{"compound": "the gas-phase dissociation TeMe(SiH3)⁻ (in loosely held pieces) → Te(SiH3) + CH3⁻", "method": "ωB97M-V//ωB97X-D3(BJ)", "remark": "not checked against measurements", "dissociation energy at 0 K [eV]": 2.32}
{"compound": "methylated amorphous SiO2 (a model of SiOCH), with 2.8 Si-CH3 and 1.4 OH per nm²", "system": "reaction [C4H10O3Si]H* + RuO4 → [C4H10O3Si]RuO3(OH)* at a full inhibitor layer of butyltrihydroxysilane (bound by Si(nBu)(OH)3 → SiC4H11O3* + H*; 2.8 per nm²), less one molecule per cell,, 1.45 nm² cell", "method": "optB88-vdW//r2SCAN+rVV10", "remark": "not checked against measurements; one patch of a glass that a learned potential made; the slab may have a lower form", "reaction energy (from the separated reactants to the adsorbed products) [eV]": 0.17}
{"compound": "gaseous CrO2(NH2)2", "system": "name: diamidodioxochromium", "method": "B2GP-PLYP-D3(BJ)//ωB97X-D3(BJ)", "remark": "not checked against measurements; the double hybrid and the other functionals disagree; spin-contaminated", "anion vertical detachment energy [eV]": 1.40}
{"compound": "dissociative electron attachment to gas-phase CH3CF=CH2 forming CH3CCH2⁻ + F", "system": "parent molecule: 2-fluoropropene", "method": "CCSD(T)//ωB97X-D3(BJ)", "remark": "not checked against measurements", "thermochemical threshold energy at 0 K [eV]": 4.65}
{"compound": "gas-phase silylation Cu(P(CH3)3)Cp + SiH4 → Cu(P(CH3)3)(SiH3) + CpH", "method": "transition-state theory with Eckart tunneling on ωB97M-V//ωB97X-D3(BJ)", "remark": "not checked against measurements", "log10 of the reaction probability per collision (100 °C, high-pressure limit)": -21.5, "log10 of the reaction probability per collision (200 °C, high-pressure limit)": -17.9, "log10 of the reaction probability per collision (300 °C, high-pressure limit)": -15.5, "log10 of the reaction probability per collision (400 °C, high-pressure limit)": -13.8}
{"compound": "InGaZnO4 in a low-density amorphous state at 4.75 g/cm³", "system": "O atom (bonded to 1 Ga and 2 Zn at 1.83 to 1.93 Å), defect-free, quenched sample 5", "method": "r2SCAN with semicore states", "remark": "such values missed their lab check; a learned potential made the glass", "quadrupole coupling C_Q of ¹⁷O [MHz]": 4.63}
{"compound": "HfO2", "space_group": "Pca21", "system": "interstitial H, in the growth that favours it most, with chemical potentials relative to the elements of -0.71 eV for H", "method": "r2SCAN with HSE06 band edges", "remark": "a lower state may be missing; not checked against measurements", "formation energy with Fermi level at valence band top (charge +1) [eV]": -1.80, "formation energy with Fermi level at valence band top (charge -1) [eV]": 6.02, "formation energy with Fermi level in mid gap [eV]": 1.24}
{"compound": "H-decorated •Si≡Si_3 center in the near-interface region of an Al2O3/Si(001) stack", "system": "0.9 Å into the Si from interface 1, the upper (001) face of Si against Al2O3", "method": "HSE06", "remark": "one site in one model; a lower structure may be missing; this method missed its lab check", "binding energy (positive if bound) relative to interstitial H 7.9 Å into the Si (Fermi level at the VBM of Si) [eV]": 1.73, "binding energy (positive if bound) relative to interstitial H 7.9 Å into the Si (Fermi level at mid-gap of Si) [eV]": 2.34, "binding energy (positive if bound) relative to interstitial H 7.9 Å into the Si (Fermi level at the CBM of Si) [eV]": 1.68}
{"compound": "TiAl", "space_group": "P4/mmm, No. 123", "system": "O at a vacancy trap on the Ti sublattice", "method": "r2SCAN", "remark": "not checked against measurements; run without spin, though r2SCAN would give the crystal moments", "log10 of the vacancies per host atom needed to trap half of the O (100 °C)": -7.7, "log10 of the vacancies per host atom needed to trap half of the O (400 °C)": -4.7, "log10 of the vacancies per host atom needed to trap half of the O (800 °C)": -3.3}
{"compound": "amorphous carbon-doped silicon oxide (SiCOH) with a methyl/Si molar ratio of unity (represented by Si22C22O33H66)", "system": "one CO2 molecule, at one cell's lowest site, centred 2.13 Å from the nearest atom of the undisturbed glass, closest contact C to H 2.56 Å", "method": "r2SCAN+rVV10", "remark": "not checked against measurements; the glass is a bond-switching model", "solution energy (from the free gas, negative if bound) [eV]": -0.42, "zero-point correction to the solution energy [eV]": 0.03}
{"compound": "pre-reactive complex in the gas-phase reaction of MoO2Br2 with Si(OCH3)(OSiH3)3 to give MoO2(CH3O)Br and SiBr(OSiH3)3", "system": "singlet; second reactant: a molecular model of a methoxy group; surface modeled: silica", "method": "ωB97X-D3(BJ)", "Mo-Br distance (bond that the reaction breaks) [Å]": 2.50, "Mo-Br Mayer bond order (bond that the reaction breaks)": 0.95, "Si-O distance (bond that the reaction breaks) [Å]": 1.65, "Si-O Mayer bond order (bond that the reaction breaks)": 0.99, "Mo-O distance (bond that the reaction forms) [Å]": 2.34, "Mo-O Mayer bond order (bond that the reaction forms)": 0.20}
{"compound": "interstitial H at the Σ5 (210)[001] symmetric tilt grain boundary in NiAl with the CsCl structure", "system": "one solute atom per 0.73 nm²", "method": "PBEsol", "remark": "not checked against measurements", "Rice-Wang change in the work of separation per solute atom (negative if embrittling) (solute at its most stable site on either fracture surface) [eV]": -0.67}
{"compound": "the aqueous cleavage of the Si-O bond of Si(OPO(OH)2)(OSiH3)2-OSiH3 (a cluster model of SiO2) by H3PO4", "system": "3 further explicit waters, etchant at 1 mol/L, an alternative to the lowest path found, associative path", "method": "PBE0-D3(BJ)/SMD//B3LYP-D4", "remark": "this method missed its lab check", "Gibbs energy barrier at 25 °C (largest rise from the reactants or any minimum reached first) [kJ/mol]": 48.7}
{"compound": "ZrO2", "space_group": "Pca2_1, No. 29", "system": "N interstitial", "method": "r2SCAN", "remark": "the spin is unsure; a lower state may be missing", "unpaired electrons (charge +3)": 0.0, "unpaired electrons (charge +1)": 0.0, "unpaired electrons (charge 0)": 1, "unpaired electrons (charge -1)": 0.0, "unpaired electrons (charge -3)": 0.0, "local moment on the N atom (charge 0, in its PAW sphere) [μB]": 0.44}
{"compound": "atomic oxygen adsorbed as a layer on Al/Ir-terminated IrAl(110)", "system": "1.02 nm² cell", "method": "optB88-vdW//rev-vdW-DF2", "remark": "not checked against measurements", "mean formation energy per adsorbate (1.0 per nm², against O2(g)) [eV]": -2.91, "mean formation energy per adsorbate (3.9 per nm², against O2(g)) [eV]": -3.17, "mean formation energy per adsorbate (5.9 per nm², against O2(g)) [eV]": -3.13, "mean formation energy per adsorbate (7.8 per nm², against O2(g)) [eV]": -3.12}
{"compound": "interstitial F in a stack of amorphous HfO2 sandwiched between W(110) electrodes, with an excess of 6.2 O per nm²", "system": "2.2 Å from the electrode's outer plane at interface 1, 8.8×10¹³ per cm²", "method": "HSE06", "remark": "one site in one model; only its sign was checked against measurements", "shift of the electron barrier (positive if the effective work function rises) [eV]": 0.00}